Q: What does r²SCAN+rVV10 give for a free-standing (110) film of 3 cation layers cut from zinc blende (F-43m) AlN (indexed on a 4.4 × 4.4 × 4.4 Å cell, bare) (remark: this method missed its lab check)?
A: The cation layer 1–2 spacing change vs. bulk (layer 1 at surface, avg. of both sides) is -10.3 %.

Task: estimate the r²SCAN+rVV10 result for a free-standing (010) film of 3 cation layers cut from monoclinic (P21/c) ZrO2 (bare) (remark: this method missed its lab check; it may have no barrier to the lower form; only metastable).
Answer: cation layer 1–2 spacing change vs. bulk (layer 1 at surface, avg. of both sides) 0.1 %

Q: What does r²SCAN+rVV10 give for a vacuum-separated HfO2 (100) slab containing 8 cation planes and constructed from the tetragonal structure (space group P42/nmc) (indexed on a 3.6 × 3.6 × 5.2 Å cell, at -3% biaxial strain, bare) (remark: this method missed its lab check; the film left that phase as it relaxed, and what it became depends on the search)?
A: The cation layer 1–2 spacing change vs. bulk (layer 1 at surface, avg. of both sides) is 0.7 %, the cation layer 2–3 spacing change vs. bulk (layer 1 at surface, avg. of both sides) is 9.9 %, the cation layer 3–4 spacing change vs. bulk (layer 1 at surface, avg. of both sides) is 10.1 % and the cation layer 4–5 spacing change vs. bulk (layer 1 at surface, avg. of both sides) is 7.8 %.

Q: What does r²SCAN+rVV10 give for a free-standing wurtzite (P6_3mc) GaN(10-10) slab with 2 cation layers (bare) (remark: this method missed its lab check; the film left that phase as it relaxed, and what it became depends on the search)?
A: The cation layer 1–2 spacing change vs. bulk (layer 1 at surface, avg. of both sides) is -5.0 %.

Task: estimate the r²SCAN+rVV10 result for a theta-Al2O3 (100) slab model (space group C2/m, 2 cation layers, no substrate) (indexed on a 11.8 × 2.9 × 5.6 Å cell, bare) (remark: this method missed its lab check).
Answer: cation layer 1–2 spacing change vs. bulk (layer 1 at surface, avg. of both sides) -0.5 %

Task: estimate the r²SCAN+rVV10 result for the 4-cation-layer rutile (P42/mnm) SnO2(110) slab in vacuum (2×1 cell, with 2 HCl taken up on each face per 43 Å² cell) (remark: not checked against measurements).
Answer: cation layer 1–2 spacing change vs. bulk (layer 1 at surface, avg. of both sides) -0.1 % and cation layer 2–3 spacing change vs. bulk (layer 1 at surface, avg. of both sides) 0.0 %

Task: estimate the r²SCAN+rVV10 result for a free-standing (-111) film of 6 cation layers cut from monoclinic (P21/c) Hf0.5Zr0.5O2 (Hf and Zr in alternate planes, bare) (remark: this method missed its lab check).
Answer: cation layer 1–2 spacing change vs. bulk (layer 1 at surface, avg. of both sides) 0.5 %, cation layer 2–3 spacing change vs. bulk (layer 1 at surface, avg. of both sides) 0.1 % and cation layer 3–4 spacing change vs. bulk (layer 1 at surface, avg. of both sides) 0.1 %

Q: What does r²SCAN+rVV10 give for a free-standing wurtzite (P6_3mc) ZnO(11-20) slab with 10 cation layers (with 1 HF taken up on each face per 29 Å² cell) (remark: not checked against measurements)?
A: The cation layer 1–2 spacing change vs. bulk (layer 1 at surface, avg. of both sides) is -5.0 %, the cation layer 2–3 spacing change vs. bulk (layer 1 at surface, avg. of both sides) is 1.9 %, the cation layer 3–4 spacing change vs. bulk (layer 1 at surface, avg. of both sides) is -0.8 %, the cation layer 4–5 spacing change vs. bulk (layer 1 at surface, avg. of both sides) is 0.5 % and the cation layer 5–6 spacing change vs. bulk (layer 1 at surface, avg. of both sides) is -0.3 %.

Task: estimate the r²SCAN+rVV10 result for a free-standing (110) film of 4 cation layers cut from rutile (P42/mnm) GeO2 (2×1 cell, with 4 H2O taken up on each face per 36 Å² cell) (remark: not checked against measurements).
Answer: cation layer 1–2 spacing change vs. bulk (layer 1 at surface, avg. of both sides) 0.1 % and cation layer 2–3 spacing change vs. bulk (layer 1 at surface, avg. of both sides) 0.0 %

Q: What does r²SCAN+rVV10 give for a free-standing (210) film of 3 cation layers cut from brookite (Pbca) TiO2 (indexed on a 9.2 × 5.4 × 5.1 Å cell, bare) (remark: this method missed its lab check)?
A: The cation layer 1–2 spacing change vs. bulk (layer 1 at surface, avg. of both sides) is -0.4 %.